Calculations on the etch step (*O)2SiF2 + CH3F(g) → (*O)SiF3 + *OCH3 (CH3F breaking the Si-O back bond; once the site has reacted with 1 HF) on amorphous SiO2 with a surface F coverage of 4.1 nm⁻² (Si site with initial bond lengths Si-F 1.56, 1.57 Å and Si-O 1.60, 1.60 Å, breaking the 1.60 Å bond, 1.45 nm² cell) with transition-state theory on HSE06-D3(BJ)//r²SCAN+rVV10 with a CCSD(T) cluster correction (remark: r2SCAN+rVV10 missed its lab check on barriers; one patch of a glass that a learned potential made; one site of one small amorphous model; the surface is metastable, as it has a lower form) yield a decadic logarithm of the barrier-crossing frequency per vacant site in s⁻¹ from the gas at 1 Torr and 25 °C of -38.9, a decadic logarithm of the barrier-crossing frequency per vacant site in s⁻¹ from the gas at 1 Torr and 250 °C of -21.5, a decadic logarithm of the barrier-crossing frequency per vacant site in s⁻¹ from the gas at 1 Torr and 600 °C of -12.0, a log10 of the rate constant in s⁻¹ for reaction from the adsorbed state at 25 °C of -32.5, a log10 of the rate constant in s⁻¹ for reaction from the adsorbed state at 250 °C of -13.5 and a log10 of the rate constant in s⁻¹ for reaction from the adsorbed state at 600 °C of -3.4. Calculations on the etch step Br2(g) → Br (held as an anion, near the surface but with no covalent bond to it) + Br (on the site's own Ge and its neighbour Ge), with the surface's Ge-Ge (the named bond) parted (the first reaction of Br2 near the Ge-Ge chain bond of (*Ge)(*GeH)2GeBr) on Ge(110) with a full layer of H, one on each top Ge atom (1.36 nm² surface cell) with transition-state theory on rev-vdW-DF2//r²SCAN+rVV10 (remark: r2SCAN+rVV10 missed its lab check on barriers; a lower path may exist; another bond may react more easily) yield a common logarithm of the reaction frequency per free site in s⁻¹ at 25 °C, gas supplied at 1 Torr of -3.5, a common logarithm of the reaction frequency per free site in s⁻¹ at 250 °C, gas supplied at 1 Torr of -1.1, a common logarithm of the reaction frequency per free site in s⁻¹ at 600 °C, gas supplied at 1 Torr of 0.2, a log10 of the rate constant (s⁻¹) from the adsorbed state at 25 °C of 0.9, a log10 of the rate constant (s⁻¹) from the adsorbed state at 250 °C of 5.9 and a log10 of the rate constant (s⁻¹) from the adsorbed state at 600 °C of 8.5.